K2MgC2O6 in R-3m, neutral O vacancy, 44-atom cell, from the pure elements
functional: DFT-LDA
remark: doubtful: it includes the strain energy of another functional's geometry
energy of formation: 5.55 eV

monoclinic Ca$_2$Ag$_3$Au$_5$P$_4$ in Pm, #6
functional: r²SCAN
mean density of states in a window of roughly ±0.4 eV centred on E$_F$: 0.171 states/eV per atom

monoclinic Y$_2$Au$_2$ZnHg$_2$ in Cm, #8
functional: HSE
theoretical bandgap energy: 0.00 eV

orthorhombic Pd$_2$PtSn$_2$ in Cmc2$_1$, #36
functional: PET-OMat-S (machine-learned potential)
lowest q = 0 optical phonon frequency ν$_{opt}$ (minus sign if imaginary): 51.35 cm-1

Ga3B3NAs5 in P2, neutral As vacancy (site 1 of 3), 24-atom cell, from the pure elements
functional: PET-OMAD-S (machine-learned potential)
energy of formation: 0.72 eV

monoclinic Fe$_2$Pd$_8$Sb(110) in C2/m, #12, 7.6 Å thin film
functional: HSE
theoretical bandgap energy: 0.00 eV

tetragonal potassium monouranate(001) in I4/mmm, #139, 6.6 Å thin film
functional: r²SCAN
electron affinity χ: 1.87 eV

Sb4As2S3 in C2/m
functional: SevenNet-l3i5 (machine-learned potential)
remark: doubtful: it relaxed to a cell whose proportions differ from the given one's by over 8%
Debye temperature Θ$_D$ from the average sound velocity: 151.6 K

cubic calcium nitride fluoride(001) in Fd$\bar{3}$m, #227, 7.4 Å thin film
functional: r²SCAN
IP: 2.95 eV

cubic Ta$_4$GaTe$_4$Se$_4$ in F$\bar{4}$3m, #216, Pb incorporated on the Ga sublattice, substitution level 1/4
functional: r²SCAN
lattice parameter along the a axis: 11.03 Å
average distance from the impurity site to the 4 nearest atoms: 2.810 Å
ΔV$_{atom}$/V$_{atom}$: 1.850 %

Pd$_2$Ni, film, in (001) orientation,, parent-cubic {110} orientation, thickness of about 12 Å, with replacement of the outermost palladium by copper
functional: HSE
mean density of states in a window of roughly ±0.2 eV centred on E$_F$: 0.315 states/eV per atom
spin polarization near the Fermi level: -20.03 %
largest single-site spin moment (m$_{max}$): 1.464 Bohr magnetons

tetragonal Ni$_7$As$_2$Te in I4/mmm, #139, Zn incorporated on the Ni sublattice (12-fold site), 14.3% Zn doping
functional: PBEsol+DMFT
maximum long-time d-shell magnetic moment in the paramagnetic phase: 0.087 Bohr magnetons
maximum instantaneous local moment of a d shell: 0.994 Bohr magnetons

triclinic Ag$_3$AuHg$_4$S$_4$ in P$\bar{1}$, #2
functional: GGA-PBEsol
remark: doubtful: it relaxed to a cell whose proportions differ from the given one's by over 8%
speed of sound (longitudinal, polycrystalline): 2.126 km/s
isotropic aggregate V$_S$: 0.836 km/s
Debye temperature Θ$_D$ from the average sound velocity: 99.37 K

cadmium tin diphosphide chalcopyrite, Cl incorporated on the P sublattice, substitution level 1/16
functional: HSE
theoretical largest spacing between adjacent energy levels near the Fermi level: 0.926 eV
theoretical energy gap between occupied and unoccupied states: 0.926 eV
experiment: undoped CdSnP2 (chalcopyrite, I-42d): band gap 1.17 eV (direct, lowest interband transition A)

tetragonal rubidium tetracyanoborate in I4$_1$/a, #88, neutral C-on-B antisite, pure-element reservoirs, 40-atom supercell
functional: DFT-LDA
remark: doubtful: it includes the strain energy of another functional's geometry
energy of formation: 4.95 eV

SbTeBr in P3m1, sheet, 2 layers
functional: LAK
hole conductivity effective mass (directional harmonic mean): 0.837 mₑ